We ran PBE0-D3(BJ) on gaseous TaF5(AsH3) and found that its r_min(Ta–F), centre to ligand is 1.841 Å, its longest tantalum-fluorine distance from centre to ligand is 1.876 Å, its d(Ta-As), centre to ligand is 2.898 Å, its partial charge on the central Ta from IAO population analysis is 2.15 e and its net atomic charge of the central tantalum atom by Bader partitioning is 3.21 e.
When a Ga atom (bonded to 4 O; 3.82 Å from the defect) at interstitial H (charge -1; as a hydroxyl; nearest metals Zn at 2.3 Å, In at 2.5 Å, Ga at 2.6 Å, In at 2.8 Å and In at 3.4 Å) in amorphous In-Ga-Zn oxide (In:Ga:Zn = 3:2:1) is calculated with HSE06 on r2SCAN geometries (remark: such values missed their lab check; a learned potential made the glass; it may ionize in a larger cell; metals trap two of the electrons, and in HSE06 such forms are almost never as stable as charge +1), the ⁷¹Ga quadrupolar coupling constant C_Q is 30.1 MHz.
We ran r2SCAN meta-GGA on Cu_Zr at the (0001) I2 stacking fault in Zr (P63/mmc, no. 194) (remark: not checked against measurements) and found that its segregation energy at the site closest to the fault plane (negative = bound) is -0.014 eV and its segregation energy at the lowest-energy site near the fault (negative = bound) is -0.154 eV.
When the reaction CH3OH* → CH3* + OH* on Mo(110) precovered with 10.7 F per nm² (1.12 nm² cell) is calculated with RPBE//rev-vdW-DF2 (remark: the layer has a lower arrangement that the search missed; counts from the reactant's rearranged layer; the top may be too high, as its layer is in a higher form than the reactant's), the reverse activation barrier from the separately adsorbed products is 2.59 eV and the transition-state energy relative to that on the clean surface, both referenced to the gas phase is 0.29 eV.
When the reaction O-H* + ZrCp(NMe2)3 → O-Zr(NMe2)3* + CpH (ZrCp(NMe2)3 = (cyclopentadienyl)tris(dimethylamido)zirconium) on amorphous SiO2 with 4.1 OH per 100 Å² of surface (surface cell area 1.45 nm²) is calculated with optB88-vdW//r2SCAN+rVV10 (remark: not checked against measurements; includes a surface proton's move; one patch of a glass that a learned potential made; the slab has a lower form), the energy of the adsorbed products relative to the separated reactants is -1.47 eV, the ΔE_rxn (separated reactants → separated products) is -1.01 eV and the product desorption energy is 0.46 eV.
When a complex of a nitrogen interstitial defect and a nitrogen interstitial defect in monoclinic HfO2 (charge -2, on the O site with 3 Hf at 2.04 to 2.14 Å, atom: N with 1 N at 1.24 Å and 4 Hf at 2.30 to 2.43 Å, part of the defect) is calculated with r2SCAN meta-GGA, the ground-state partial charge on nitrogen from Bader analysis is -0.69 e.
When an unsupported 6-cation-layer Hf0.5Zr0.5O2 (-111) slab cleaved from the monoclinic P21/c phase (Hf and Zr in alternate planes, bare, doped with 1 Sr for Hf and 1 O vacancy per 44 Å² cell, dopants in the outermost cation layer) is calculated with one-shot HSE06 on r2SCAN+rVV10 orbitals and geometries (remark: not checked against measurements; the k-mesh can miss a band edge), the ionisation energy at the face closer to the dopants is 6.29 eV, the far-side ionization potential (IP) is 7.59 eV, the dopant-side electron affinity is 1.14 eV, the far-side electron affinity is 2.44 eV and the calculated band gap Eg (counting any surface states) is 5.14 eV.
When the reaction O-H* + MoO2Br2 → O-MoO2Br* + HBr on amorphous Al2O3 with 7.2 OH per 100 Å² of surface (surface cell area 1.11 nm²) is calculated with ωB97M-V//r2SCAN+rVV10 (remark: r2SCAN+rVV10 missed its lab check on barriers; one patch of a glass that a learned potential made; other bonds change too; the slab has a lower form), the ETS − E(separated reactants) is -0.92 eV.